Simulation summary

* orthorhombic barium indium niobium nitride (BaInNb2N5) (space group No. 62): r2SCAN+rVV10 enthalpy of formation -0.98 eV/atom
* monoclinic hafnium telluride (Hf5Te12) (space group No. 12), non-spin-polarized: rev-vdW-DF2 enthalpy of formation -0.67 eV/atom
* trigonal calcium iron sulfide (CaFe2S4) (space group No. 164): r2SCAN+rVV10 enthalpy of formation -0.94 eV/atom
* rhombohedral Zr7B8N3 (space group No. 160): r²SCAN enthalpy of formation -1.34 eV/atom
* tetragonal molybdenum gallium silicide (MoGa2Si) (space group No. 129): r²SCAN enthalpy of formation -0.10 eV/atom
* triclinic CaLa3Mn2TiNbO12 (space group No. 1): r2SCAN+U enthalpy of formation -3.29 eV/atom
* Ca7LaNi4Co4N8 (space group Pmm2): r²SCAN enthalpy of formation -0.76 eV/atom
* monoclinic RuIrTeO6 (space group No. 14): r2SCAN+rVV10 enthalpy of formation -1.10 eV/atom
* monoclinic zinc iron scandium oxide (Zn7FeScO10) (space group No. 6): r2SCAN+U enthalpy of formation -2.00 eV/atom
* rhombohedral bismuth vanadate (space group No. 160): r²SCAN enthalpy of formation -1.99 eV/atom
* YWO4 (space group P21/m): r2SCAN+U enthalpy of formation -2.89 eV/atom
* monoclinic Ti5Si2O (space group No. 12): r²SCAN enthalpy of formation -1.22 eV/atom
* monoclinic vanadium selenide (VSe5) (space group No. 5): r2SCAN+rVV10 enthalpy of formation -0.33 eV/atom
* rhombohedral NbIn3Sn intermetallic (space group No. 166): r2SCAN+rVV10 enthalpy of formation -0.10 eV/atom
* cubic indium vanadium oxide (InVO3) (space group No. 221): r²SCAN enthalpy of formation -1.90 eV/atom
* orthorhombic strontium zinc oxide (Sr4ZnO5) (space group No. 26), non-spin-polarized: r²SCAN enthalpy of formation -2.70 eV/atom